First-principles data

Formula	Space group	Case	Functional	Surface energy [J/m²]
monoclinic ThZrTiO$_{6}$(010) surface	Cm	5.8 Å thin film	DFT-HSE06	1.03